Calculated properties

When tetragonal ordered InP0.5Sb0.5 (space group P4/mmm) is calculated with DFT-PBE, the heat of formation is 0.1 eV/atom. We ran PET-OMat-S (machine-learned potential) on monoclinic Hg4Cr2As3I3 (space group Pm) and found that its heat of formation is 0.0 eV/atom. We ran DFT-PBE on tetragonal sodium lithium scandium selenide NaLiSc2Se4 (space group P4/mmm) and found that its heat of formation is -1.4 eV/atom. When a 2D form of Bi6SSe4Te4 is calculated with DFT (r2SCAN), the heat of formation is -0.4 eV/atom.